DFT results

wurtzite aluminium nitride [No. 186], S at the N position, charge 0, spin 1/2, about Cs symmetry, nucleus: Al with 3 N at 1.88 to 1.89 Å and 1 S at 2.31 Å, with the most spin
functional: PBEsol on HSE06 geometries
remark: the isotropic part lacks core polarization
isotropic hyperfine parameter a for ²⁷Al: 196 MHz
b(²⁷Al) = (A∥ − A_iso)/2: 22.4 MHz

α-aluminum(III) oxide [No. 167], C at the O position adjacent to Si at the Al position, charge +1, spin 1, about C1 symmetry, nucleus: Al with 5 O at 1.81 to 1.99 Å and 1 C at 2.18 Å, 2.18 Å from the atom with the most spin
functional: r²SCAN on HSE06 geometries
remark: the isotropic part lacks core polarization
isotropic hyperfine parameter a for ²⁷Al: 26.7 MHz
b(²⁷Al) = (A∥ − A_iso)/2: 6.07 MHz